Compound  Symmetry  Case  experiment  Method  Remark  Result
CuAu-I ordered InGaAs2  P-4m2  vacancy of Ga next to interstitial H, an ordered alloy, in its lowest form at each charge  -  DD-r²SCAN  not checked against measurements  acceptor ionization energy (0/1-) 0.09 eV; pressure coefficient of the energy separation from the VBM up to the (0/-1) level 1 meV/GPa; d[EC − ε(0/-1)]/dP 99 meV/GPa
Si-I  -  Nb interstitial defect (Nb_{i}), net spin moment: 1 μB for charge 0, 0 μB for charge -1  Si (Fd-3m): defect level below the conduction band = 0.28 eV (single crystal, for Nb, acceptor, interstitial, DLTS)  DD-r²SCAN  -  acceptor ionization energy (0/1-) 0.91 eV; (0/1-) acceptor level below the conduction band 0.23 eV